Simulation summary

Q: What does DFT (r2SCAN) give for a Hf-for-Ti substitution in TiSiC2 (P63mc, hexagonal) (1 out of 8)?
A: The calculated widest gap near the Fermi level is 1.193 eV and the calculated gap between filled and empty levels is 1.193 eV.

Q: What does DFT (PBE) give for Sb substituting for Ge (site 1 of 3) in SnGe (P3m1) (1 in 12)?
A: The density of states within about 0.4 eV of the Fermi level is 0.185 states/eV per atom.

Q: What does PET-MAD-S 1.6 (machine-learned potential) give for Ta4CN3 (Fmm2, orthorhombic)?
A: The shear modulus (Hill average) is 209.7 GPa, the Young's modulus (Hill average) is 496.8 GPa, the highest zone-centre vibration of the computed cell is 642.0 cm⁻¹ and the energy of mixing from TaC and TaN in the P-6m2 structure is -90.72 meV/atom.

Task: estimate the DFT (r2SCAN) result for the (11-20) Li4NCl surface (R-3m, rhombohedral) (5.4 Å thick film).
Answer: ionization potential 3.03 eV

Q: What does DFT (PBE) give for the (001) SnS2 surface (Fd-3m, cubic) (5.2 Å thick film) (remark: doubtful: it includes the strain energy of another functional's geometry)?
A: The surface energy is 0.27 J/m².

Task: estimate the DFT (PBE) result for a neutral H interstitial in ordered Al0.5Ga0.5N (P3m1, trigonal) (36-atom host supercell, chemical potentials taken from the elemental phases) (remark: doubtful: it includes the strain energy of another functional's geometry).
Answer: defect formation energy 3.52 eV

Q: What does DFT (r2SCAN) give for ordered ZnSe0.25S0.75 (P-43m, cubic)?
A: The calculated band gap is 2.46 eV.

Q: What does DFT (PBEsol) give for the (001) TaSb2 surface (C2/m, monoclinic) (21.4 Å thick film)?
A: The surface energy is 1.82 J/m².

Task: estimate the DFT (PBE) result for the (101) Ni3Zn2Al surface (P4/mmm, tetragonal) (10.7 Å thick film).
Answer: density of states within about 0.2 eV of the Fermi level 0.499 states/eV per atom

Q: What does BLYP give for the (001) α-cristobalite-like CO2 surface (P41212, tetragonal) (4.2 Å thick film) (remark: doubtful: it includes the strain energy of another functional's geometry)?
A: The surface energy is -1.03 J/m².

Q: What does DFT (PBEsol) give for the (100) HgZn2Se3 surface (Imm2, orthorhombic) (4.1 Å thick film)?
A: The ionization potential is 5.64 eV.

Q: What does DFT (r2SCAN) give for Ge substituting for P in HfPN3 (Amm2) (1 in 6)?
A: The lattice constant a is 2.996 Å, the lattice constant b is 5.509 Å, the lattice constant c is 8.767 Å, the mean distance from the doped site to its 4 nearest neighbours is 1.873 Å and the change in volume per atom is 2.303 %.

Task: estimate the DFT-LDA result for a neutral O monovacancy (site 2 of 4) in ScTaO4 (Pc, monoclinic) (24-atom host supercell, chemical potentials taken from the elemental phases).
Answer: defect formation energy 6.89 eV

Q: What does DFT (PBE) give for a (100) film of Ni2GeSi (about 9 Å thick)?
A: The work function is 4.67 eV.

Q: What does r2SCAN+D3(BJ) give for a neutral Te monovacancy (site 3 of 8) in NbW3Te8 (Pm, monoclinic) (24 atoms per supercell)?
A: The mean outward shift of the defect site's first shell of neighbours is -0.022 Å and the largest shift of a host atom is 0.220 Å.

Q: What does DFT (PBE) give for the (10-10) surface of Pd6Ge2Si (P-62m) (17.4 Å film)?
A: The calculated band gap is 0.00 eV.

Task: estimate the DFT (PBEsol) result for the (100) ordered Ga0.8Al0.2P surface (Imm2, orthorhombic) (3.9 Å thick film).
Answer: ionization potential 5.74 eV

Q: What does DFT (r2SCAN) give for In2Ga2AlP5 (R3m, rhombohedral)?
A: The lattice constant a is 3.982 Å, the lattice constant c is 49.00 Å, the density is 4.078 g/cm³, the mean distance to the nearest neighbour is 2.408 Å and the shortest distance between two atoms is 2.350 Å.

Q: What does DFT (PBEsol) give for CoNi2O3 (P-3m1, trigonal)?
A: The lattice constant a is 2.872 Å, the lattice constant c is 7.378 Å, the density is 7.068 g/cm³, the mean distance to the nearest neighbour is 2.060 Å and the shortest distance between two atoms is 2.049 Å.

Task: estimate the TPSS result for Ca2Si2AsP2Br3 (Cm) (remark: doubtful: it includes the strain energy of another functional's geometry).
Answer: energy of mixing from Ca2Si2As3Br3 and Ca2Si2P3Br3 in the Cm structure 1.293 meV/atom

Task: estimate the PET-OMAD-S+D3(BJ) (machine-learned potential) result for BiSbTe3 (P2/m).
Answer: shear modulus (Hill average) 19.58 GPa and Young's modulus (Hill average) 51.25 GPa

Task: estimate the DFT (PBE) result for InGaNAs (Pm, monoclinic).
Answer: volume 19.2 Å³ per atom

Task: estimate the DFT (r2SCAN) result for neutral Sb on the In site in ordered In0.5Ga0.5Sb (Cm, monoclinic) (36-atom host supercell, chemical potentials taken from the elemental phases) (remark: doubtful: it includes the strain energy of another functional's geometry).
Answer: defect formation energy 0.54 eV

Task: estimate the DFT (PBEsol) result for the (010) surface of Ta4WC5 (Immm) (6.6 Å film).
Answer: surface energy 1.78 J/m²